(101) surface of α-cristobalite SiO2 bearing 4.9 single silanols per nm², with 0.6 HF per nm² added, recoil ejection of F from the surface, one trajectory with 8.628 eV imparted along the outward normal to F lying 1.62 Å below the uppermost atom and held to the surface by 1 F-Si bond, 1.63 nm² surface cell at 0 K
functional: r2SCAN molecular dynamics
force pulling the F back (at 63.34 fs): 0.60 eV/Å
force pulling the F back (at 76.84 fs): 0.37 eV/Å
force pulling the F back (at 91.84 fs): 0.24 eV/Å
force pulling the F back (at 106.84 fs): 0.15 eV/Å
force pulling the F back (at 123.34 fs): 0.12 eV/Å

hydroxylated monoclinic HfO2(-111), with 2.3 terminal OH and 2.3 bridging OH per nm², then modified (OH replaced by F: 3.1 per nm²), recoil ejection of HfF2 from the surface, kick along the outward normal to the group HfF2 as a whole with ligands that it shared with its neighbours, which has 5 Hf-O and 1 F-Hf bonds to the surface and whose Hf lies 1.85 Å below the highest atom, 1.31 nm² cell at 0 K
functional: r²SCAN
remark: on a coarse k-mesh that may miss the band edges
theoretical band gap of the slab (before the kick): 4.91 eV

H at an interstitial site in amorphous In-W oxide (In:W = 14:1 at. ratio), 156-atom supercell, sample 5
functional: HSE06 (relaxed in HSE06) + transition-state theory with r2SCAN prefactors
remark: a learned potential made the glass; the activation energy is too high, to judge by measurements on In-Ga-Zn oxides
log10 of the defect's diffusivity in cm²/s (charge +1, at 100 °C): -19.4
log10 of the defect's diffusivity in cm²/s (charge +1, at 200 °C): -15.5
log10 of the defect's diffusivity in cm²/s (charge +1, at 300 °C): -12.9
log10 of the defect's diffusivity in cm²/s (charge +1, at 400 °C): -11.1

one S atom on free-standing pristine graphene, where it lands
functional: r2SCAN+rVV10
distance from the sheet's mid-plane: 1.98 Å
Bader charge of S: -0.11 e
magnetic moment in the PAW sphere of S: 0.00 μB
shortest distance from the guest S to the sheet's C: 1.90 Å
largest displacement of an atom of the sheet: 0.49 Å
net spin moment: 0.00 μB

hydroxylated m-ZrO2(001) [7.5 bridging OH nm⁻², 0.9 OH nm⁻² → Cl], 1.07 nm^2 surface supercell
functional: r2SCAN+rVV10
number of broken back bonds in the cell: 0

CH3CH2I adsorbed on the (111) face of iridium already covered with 1.9 cyclopentadienyl ligands per square nanometer, cell cross-section 1.61 nm^2
functional: optB88-vdW//rev-vdW-DF2
remark: the same calculation in rev-vdW-DF2 missed its lab check on clean surfaces; the layer has a lower arrangement that the search missed; the clean surface's cell may differ in width
change in adsorption energy from the clean surface (positive if weaker): 0.14 eV

gas-phase reaction Ru(cymene) + Si(OH)(NH2)3 → RuH(OSi(NH2)3)(cymene), second reactant: a molecular model of a silanol on nitride; surface modeled: silicon nitride; cymene: p-cymene
functional: r2SCAN-D4//ωB97X-D3(BJ) (ωB97X-V for some structures)
remark: not checked against measurements; the new group bends back onto the metal, which a surface may not allow
reaction enthalpy at 298 K: -266.7 kJ/mol

Ru (space group P63/mmc), adsorbed atomic B on the (0001) surface, unreconstructed, with the A step (close-packed, with a square microfacet), on the vicinal (01-19) surface with terraces 10.5 Å wide on average, between A and B steps in turn, one B per 8.1 Å of step, with B in the terrace's middle, in an fcc hollow, bonded to 3 Ru of the terrace
functional: GGA-PBEsol
height above the unrelaxed terrace: 1.21 Å
shortest B-Ru distance: 2.02 Å

Re (space group P63/mmc), in shear on (10-10) along [-12-10], other stresses relaxed
functional: r²SCAN
remark: in r2SCAN the structure is unstable, or nearly so, even before it's strained
distance between the Re-Re neighbours that the load stretches most (at 0% shear strain): 2.756 Å
distance between the Re-Re neighbours that the load stretches most (at 1.4% shear strain): 2.774 Å
distance between the Re-Re neighbours that the load stretches most (at 3.5% shear strain): 2.803 Å
distance between the Re-Re neighbours that the load stretches most (at 7% shear strain): 2.858 Å
distance between the Re-Re neighbours that the load stretches most (at 10.5% shear strain): 2.926 Å
distance between the Re-Re neighbours that the load stretches most (at 12.2% shear strain): 2.959 Å

formation of the BCl2⁻ product ion from gas-phase BCl2(NiPr2)⁻ by NiPr2 loss
functional: ωB97M-V//ωB97X-D3(BJ)
remark: not checked against measurements; the ion is at best metastable; a dipole-bound anion wouldn't show in this basis
dissociation energy at 0 K: 3.23 eV

W (space group Im-3m), randomly placed Cl atoms on W sites, 6.0 per 100 lattice sites
functional: GGA-PBEsol
remark: many defects may have changed form on relaxing
density of states at the Fermi level: 0.46 states/(eV atom)

gas-phase reaction Mo(N(CH3)2)4 + cyclo[NHSiH2NHSiH2] → Mo(NHSiH2NHSiH2N(CH3)2)(N(CH3)2)3, second reactant: a molecular model of a silazane ring of two Si; surface modeled: silicon nitride
functional: r2SCAN-D4//ωB97X-D3(BJ)
remark: not checked against measurements; a structure keeps a stray imaginary mode
reaction enthalpy at 298 K: -97.7 kJ/mol

interstitial hydrogen close to the interface of a-Al2O3 on 1L MoS2, at a depth of 0.3 Å inside the single-layer MoS2 measured from interface 2, with 1 O bond(s) in the +1 charge state and 1 S bond(s) in the -1 charge state
functional: TASK
remark: one site in one model; one charge is only metastable; the same calculation in HSE06 missed its lab check
transition level above valence band of monolayer MoS2 (0/-1): 1.88 eV

zinc-blende GaAs, pair made of the As vacancy and an O substitutional on As, net magnetization 1 μB (q = -1), 0 μB (q = -2), metastable geometry for q = -1
functional: r²SCAN
remark: one charge is never the lowest (negative U); the same atoms are lower as another defect; one vibration describes it poorly; the carrier changes its orbital on the way; such barriers missed their lab check, and real ones can be far lower
classical capture barrier from the configuration-coordinate curves (electron capture at charge -1): 0.07 eV
Marcus capture barrier (electron capture at charge -1): 0.05 eV
Marcus capture barrier (hole capture at charge -2): 0.11 eV

the reaction CF4* → CF3* + F* on Rh(100)
functional: optB88-vdW//rev-vdW-DF2
remark: the same calculation in rev-vdW-DF2 missed its lab check; the program warned about an electronic state
activation barrier from the adsorbed reactant: 1.70 eV
energy of the transition state relative to the gas-phase reactant: 1.47 eV

clean (110) surface of copper, band of the symmetric C-H stretch of CH3 bonded to Si (3 modes per cell) at the reacting site after the step SiMe3(NMe2) → SiMe3* + NMe2*, supercell cross-section 1.1 nm²
functional: GGA-PBEsol
remark: the product may have lower forms
mean length of the stretching bonds: 1.107 Å

cubic GaSb, Ti substitutional on Ga, total magnetization (μB): 1 for q = 0, 2 for q = -1
functional: DD-r2SCAN
mass-weighted displacement ΔQ between the charge states (0/-1): 1.40 amu^½ Å
largest displacement of an atom between the charge states (0/-1): 0.03 Å

4H-SiC (space group P6_3mc, no. 186), Re substitutional on Si, 4H polytype, charge +2, spin 1/2, on the quasi-cubic site of Si, about C1 symmetry, nucleus: Si with 4 C at 1.86 to 1.92 Å, 3.15 Å from the atom with the most spin, mean of 2 alike
functional: HSE06
net spin on the atom (in its Voronoi cell): 0.014 electrons
net s spin on the atom (in its PAW sphere): 0.003 electrons
net p spin on the atom (in its PAW sphere): 0.007 electrons
net d spin on the atom (in its PAW sphere): 0.001 electrons

amorphous In-Ga-O with In:Ga = 2:1, O atom (bonded to 3 In and 1 Ga; 3.61 Å from the defect) at interstitial H (charge +1; as a hydroxyl; nearest metals In at 2.5 Å, In at 2.6 Å, In at 2.8 Å, Ga at 2.8 Å and In at 3.1 Å)
functional: LAK on r2SCAN geometries
remark: such values missed their lab check; a learned potential made the glass; the sign means little, as η is near 1
quadrupole coupling C_Q of ¹⁷O: 2.32 MHz

vacancy-compensated Ga-doped Hf0.5Zr0.5O2 in the antipolar Pbca structure, 12.5% Ga on cation sites, 3.12% V_O on O sites, on a (111) polar-phase template at +2% epitaxial strain, in its own energetically favored orientation, one Hf14Zr14Ga4O62 quasirandom configuration
functional: HSE06 on r2SCAN+rVV10 geometries
remark: not checked against measurements
theoretical band gap (counting any defect levels): 5.4 eV

a Si dangling bond (backed by three C) near the interface of SiO2 on the polar faces of 4H-SiC, 0.8 Å into the 4H-SiC from interface 1, the Si face, (0001), of 4H-SiC against SiO2, total charge 0, reaction: Si• + HCl → Si-Cl + H
functional: LC-ωPBE
remark: one path at one site in one model; an end point may not be fully relaxed; not checked against measurements
reaction energy from separated reactants to separated products: 1.55 eV

wurtzite GaN (space group P63mc), Mn on Ga's site next to Si on Ga's site, in its lowest form at each charge
functional: DD-r2SCAN
remark: not checked against measurements
transition level above valence band (+1/0): 1.41 eV
pressure coefficient of the transition level's height above the valence band (+1/0): 14 meV/GPa
pressure coefficient of the transition level's depth below the conduction band (+1/0): 23 meV/GPa

a-In–Ga–Zn–O with cation ratio In:Ga:Zn = 1:2:1, O atom (bonded to 1 In and 2 Ga at 1.85 to 2.18 Å), sample 6, generated by quenching, no defect introduced
functional: LAK on r2SCAN geometries
remark: such values missed their lab check; a learned potential made the glass
quadrupole coupling C_Q of ¹⁷O: 5.12 MHz

α-quartz GeO2, pair made of an Y substitutional on Ge and an Al substitutional on Ge, charge 0, atom: O with 1 O at 1.50 Å, 1 Al at 1.87 Å and 1 Y at 2.26 Å, bonded to the defect's own O
functional: PBEsol ΔSCF on r2SCAN geometries
remark: such values missed their lab check; less sure, as charge may have moved towards the hole
core-level O 1s binding-energy shift (relative to the perfect crystal): 1.10 eV

β-Ga2O3 (space group C2/m, no. 12), P substitutional on O, oxygen site having 3 gallium neighbours, mean distance 1.91 Å, excess of spin-up over spin-down worth 0 μB at charge +3 and 1 μB at charge +2, charge +3 relaxed to a metastable form
functional: HISS
remark: it has rearranged away from the named sites; one charge is never the lowest (negative U); one vibration describes it poorly; from an extrapolated curve; such values missed their lab check
Huang Rhys factor (charge +2, from the geometry of charge +3): 58

SiN:H (Si-rich, amorphous, H content 13 at.%, model Si52N56H16), reaction Si-Si + H2 → Si-H + H-Si of one molecule with one Si-Si bond, one typical scissile bond of 2.43 Å, first coordination shell of the attacked Si: 1 H, 2 N, 1 Si, of the leaving Si: 3 N, 1 Si at 91°, 98° and 145° from the bond
functional: rev-vdW-DF2 on r2SCAN+rVV10 geometries
remark: not checked against measurements; the glass is a bond-switching model
energy of the molecule beside the bond before it reacts (relative to the free gas and the empty glass): -0.06 eV

atomic N on the Si-terminated NbSi2(10-12) surface, the most weakly bound atom of an adsorbed layer of 4.9 N atoms/nm² (5 per cell), with the others left on the surface, most stable site
functional: rev-vdW-DF2
height of N above the clean surface's top atoms: 0.19 Å
distance from N to the nearest Si: 1.73 Å
distance from N to the nearest Nb: 2.26 Å
distance from N to the nearest other N of the layer: 2.56 Å
Bader charge of N: -2.08 e

gas-phase dissociation MnCp(C2Me2)(CO)⁺ → MnCp(C2Me2) + CO⁺, C2Me2: 2-butyne
functional: ωB97M-V//ωB97X-D3(BJ)
remark: not checked against measurements; a ground state's spin is unsure
dissociation energy at 0 K: 8.24 eV

amorphous In-Ga-Zn oxide (In:Ga:Zn = 2:1:2), Zn atom (bonded to 5 O; 3.73 Å from the defect) at an O vacancy holding one H (charge +1; as H on metal; the missing O was bonded to 1 Ga and 3 Zn; nearest metals Zn at 2.0 Å, Zn at 2.2 Å, Ga at 2.3 Å, Zn at 2.7 Å and Zn at 3.3 Å)
functional: LAK on r2SCAN geometries
remark: such values missed their lab check; a learned potential made the glass
quadrupole coupling C_Q of ⁶⁷Zn: 7.2 MHz

H-free amorphous silicon oxycarbide with 9 at.% C (Si42C10O64 model), reaction Si-O + CH3OH → Si-OCH3 + H-O of one molecule with one Si-O bond, at the top of the barrier, for one 1.67 Å bond picked for a low TS, first shell of attacked Si: 4 O, of leaving O: 2 Si, angle at that O: 133°
functional: r2SCAN+rVV10
remark: the glass is a bond-switching model
imaginary wavenumber with the rest of the glass held still: 496 cm-1
distance from the attacked Si to the leaving O: 2.07 Å
distance from the attacked Si to the molecule's O: 1.75 Å
distance from the molecule's O to the transferred H: 1.08 Å
distance from the leaving O to the transferred H: 1.39 Å

cubic IrAl (space group Pm-3m, no. 221), Cr substitutional on Al
functional: PBEsol on r2SCAN geometries
remark: not checked against measurements
solution energy (against bulk Cr and bulk Al): 1.96 eV

a-In–Ga–Zn–O with cation ratio In:Ga:Zn = 1:4:1, Ga atom (bonded to 4 O at 1.83 to 1.87 Å) (the highest in coupling of 3 such), sample 6, generated by quenching, no defect introduced
functional: r2SCAN with semicore states
remark: such values missed their lab check; a learned potential made the glass; the sign means little, as η is near 1
quadrupole coupling C_Q of ⁷¹Ga: 9.8 MHz